* rhombohedral CdIn2SiO6 [R-3, rhombohedral]: DFT-LDA volume 11.0 Å³/atom
* NaCaLuF6 [P3]: DFT (PBEsol) volume 11.8 Å³/atom
* monoclinic CrAuSe4 (chromium gold selenide) [P2/m, monoclinic]: DFT (PBEsol) volume 21.3 Å³/atom
* hexagonal bismuth selenide chloride (BiSeCl) [P63mc, hexagonal]: HSE06+D3(BJ) volume 28.3 Å³/atom